Crystal & System & Functional & Remark & Result \\
\hline
aqueous oxidation of the Si-H bond of Si(NH2)3-H (a cluster model of hydrogen-rich nitride or polysilazane) by H2O2 & with 3 extra water molecules treated explicitly, 1 mol L⁻¹ etchant, oxidation via a multistep mechanism & ωB97M-V/SMD//B3LYP-D4 & this method missed its lab check; the vibrations don't confirm a saddle & ΔG_TS1 relative to the sum of the isolated reactants (Si–O bond making, T = 25 °C) 55.6 kJ mol⁻¹ \\
amorphous Si3N4 (NH2: 4.3 nm⁻², NH: 4.3 nm⁻²) & surface Si atom (bonded to 4 N; 3.6 Å below the adsorbate-free surface's top heavy atom) beside intact adsorbed Mo(NMe2)4, 0.86 nm⁻² coverage & PBEsol ΔSCF on r2SCAN+rVV10 geometries & its lab check passed, but had no case like this; one small patch, and a learned potential made the glass; the surface is metastable, as it has a lower form; partly dissociated, with a bond stretched by over 18%; a bond of the surface opens & Si 2p3/2 binding energy (referenced to the vacuum level of the adsorbate-free surface, calibrated to one measured line) 105.21 eV; XPS chemical shift of Si 2p3/2 from the substrate component 0.10 eV \\